Computed values

The reaction Si-CH3 + H2 → Si-H + CH4 of one molecule with one Si-CH3 bond in organosilicate glass (SiCOH) with CH3/Si = 2/3 (Si27C18O45H54 model) (product geometry after breaking one typical 1.83 Å bond that joined the target Si (neighbors: 3 O, 1 C) to the leaving C (neighbors: 3 H, 1 Si, angles to this bond 109°, 111° and 112°)) was studied in r²SCAN+rVV10 (remark: the glass is a bond-switching model), where its separation between the Si under attack and the incoming molecule's attacking H equals 1.47 Å.
The reaction Si-H + H2 → Si-H + H2 of one molecule with one Si-H bond in a-SiC:H with 42 at.% H (modeled as Si40C44H60) (at one 1.5 Å bond picked for a low product, with the attacked Si bonded to 1 H and 3 C, and the leaving H to 1 Si, in the product) was studied in r²SCAN+rVV10 (remark: the glass is a bond-switching model), where its separation between the Si under attack and the incoming molecule's attacking H equals 1.50 Å.
The reaction Si-H + H2 → Si-H + H2 of one molecule with one Si-H bond in amorphous hydrogenated silicon with 10 at.% hydrogen content (simulated as H12Si108) (at one 1.49 Å bond picked for a low transition state, with the attacked Si bonded to 2 H and 2 Si, and the leaving H to 1 Si, in the product) was studied in r²SCAN+rVV10 (remark: a learned potential made the glass), where its separation between the Si under attack and the incoming molecule's attacking H equals 1.49 Å.